A15 Ta3Pt by DFT (LDA) => bulk elastic modulus 253 GPa
Y2Ga2AlN5 in R-3m by PET-OMat-S (machine-learned potential) => C44 83.07 GPa, Poisson's ratio νH in the Hill approximation 0.309, polycrystalline P-wave velocity 6.715 km s⁻¹, polycrystalline shear wave velocity 3.528 km s⁻¹, elastic Debye temperature θD 520.9 K